Calculated properties

crystal	space group	case	method	remark	energy of formation [eV]
NiCr2S4	Fd-3m	neutral nickel interstitial, 28 atoms per supercell, pure elements as reference	SevenNet-0 (machine-learned potential)	-	0.28
CaY2SnN	P4/mmm	neutral N interstitial, 30-atom cell, from the pure elements	HSE06 hybrid DFT	doubtful: it includes the strain energy of another functional's geometry	-1.33
NiCuAl3	P3m1	neutral copper on the aluminum site (next to 6 Al, 3 Cu and 3 Ni), 30 atoms per supercell, pure elements as reference	SCAN+rVV10	doubtful: it includes the strain energy of another functional's geometry	0.79
ordered In0.8Al0.2P0.4As0.6	Cm	neutral aluminum on the phosphorus site (next to 1 Al and 3 In), 30 atoms per supercell, pure elements as reference	PET-OMat-S+D3(BJ) (machine-learned potential)	-	2.91
ordered Si0.5Ge0.3Sn0.2	Imm2	neutral germanium on the tin site (next to 2 Ge and 2 Si), 30 atoms per supercell, pure elements as reference	GGA-PBEsol	-	-0.27
K3TiTa2O9	P-3m1	neutral oxygen monovacancy (next to 2 Ta), 30 atoms per supercell, pure elements as reference	r2SCAN meta-GGA	doubtful	0.28
Ta4NbVN6	P-6	neutral nitrogen monovacancy, 36 atoms per supercell, pure elements as reference	SevenNet-0 (machine-learned potential)	-	1.79
ordered Hf1.5Zr0.5N	C2/m	neutral nitrogen monovacancy (next to 5 Hf and 1 Zr), 36 atoms per supercell, pure elements as reference	PET-MAD-S 1.6 (machine-learned potential)	-	3.82
Cd2Hg3ZnS6	P3m1	neutral cadmium on the zinc site, 48 atoms per supercell, pure elements as reference	r2SCAN+D4	-	0.04
BaLaAuTe3	Cmcm	neutral lanthanum monovacancy, 36 atoms per supercell, pure elements as reference	r2SCAN+D3(BJ)-ATM	doubtful: it includes the strain energy of another functional's geometry	6.92
Ga6NP5	P3m1	neutral phosphorus monovacancy (site 3 of 5), 48 atoms per supercell, pure elements as reference	r2SCAN+D4	-	3.37
La6P5S	C2/m	neutral phosphorus monovacancy (site 3 of 3), 36 atoms per supercell, pure elements as reference	HSE06 hybrid DFT	doubtful: it includes the strain energy of another functional's geometry	3.75
ordered Mg0.25Zn0.75Se0.25Te0.75	Cm	neutral magnesium interstitial, 32 atoms per supercell, pure elements as reference	r2SCAN meta-GGA	-	0.50
PtPd3In4	R3	neutral platinum monovacancy, 32 atoms per supercell, pure elements as reference	HSE06 hybrid DFT	doubtful: it includes the strain energy of another functional's geometry	1.63
Y4SiSeS2	P2/m	neutral sulfur monovacancy (site 1 of 2), 32 atoms per supercell, pure elements as reference	r2SCAN+SOC	doubtful: it includes the strain energy of another functional's geometry	5.00
InGaAlN3	P3m1	neutral aluminum monovacancy, 24 atoms per supercell, pure elements as reference	GGA-PBEsol	doubtful: the cell isn't fully relaxed	8.48
Ga6N2P3As	P3m1	neutral arsenic monovacancy, 48 atoms per supercell, pure elements as reference	MACE-MPA-0 (machine-learned potential)	-	1.32
Y6PdIn2	P-62m	neutral interstitial boron atom, 27 atoms per supercell, pure elements as reference	HSE06 hybrid DFT	doubtful: it includes the strain energy of another functional's geometry	-0.02
ZrTiMoIr	F-43m	neutral molybdenum on the iridium site, 32 atoms per supercell, pure elements as reference	PET-MAD-S 1.6 (machine-learned potential)	-	2.62
Ni6AlTe2	Cm	neutral Al interstitial, 36-atom cell, from the pure elements	HSE06 hybrid DFT	doubtful: it includes the strain energy of another functional's geometry	0.01
SrCaHgP2	Cmc21	neutral calcium on the strontium site, 30 atoms per supercell, pure elements as reference	r2SCAN+D3(BJ)	-	0.27
SrCa5Ag6	P2/m	neutral calcium monovacancy (site 2 of 3), 24 atoms per supercell, pure elements as reference	OFR2	doubtful: it includes the strain energy of another functional's geometry	0.65
Hf6Al2N	Fm-3m	neutral C interstitial, 36-atom cell, from the pure elements	GGA-PBEsol	-	-0.75
Rb2Co2NiS4	Fmmm	neutral nickel monovacancy, 36 atoms per supercell, pure elements as reference	r2SCAN meta-GGA	-	1.68
lithium orthoniobate (Li3NbO4)	Pmn21	neutral oxygen interstitial, 32 atoms per supercell, pure elements as reference	GGA-PBEsol	-	1.05
HfNi4P2	P42/mnm	neutral P-on-Ni antisite, 28-atom cell, from the pure elements	HSE06 hybrid DFT	doubtful: it includes the strain energy of another functional's geometry	0.97
Sr3Al2Hf3O12	R3	neutral Al vacancy (site 1 of 2), 40-atom cell, from the pure elements	GGA-PBEsol	-	11.45
ordered Zr0.5Ti0.5PtSi	P-4m2	neutral zirconium on the titanium site, 48 atoms per supercell, pure elements as reference	DFT-LDA	doubtful: it includes the strain energy of another functional's geometry	-0.43
ThZrTiO6	Cm	neutral titanium on the thorium site, 36 atoms per supercell, pure elements as reference	MACE-MPA-0+D3(BJ) (machine-learned potential)	-	4.21
Cu4Te2S	P21/m	neutral N interstitial, 28-atom cell, from the pure elements	r2SCAN+SOC	doubtful: it includes the strain energy of another functional's geometry	1.99
ordered CuS0.5Te0.5	I-42d	neutral sulfur on the copper site, 32 atoms per supercell, pure elements as reference	GGA-PBEsol	-	0.88
A15 W3Si	-	neutral silicon monovacancy, 32-atom supercell, Si-rich conditions	r2SCAN+D3(BJ)+SOC	-	3.16